Within GGA-PBEsol, GaAlNP (P3m1) is found to have a formation energy of -0.39 eV/atom.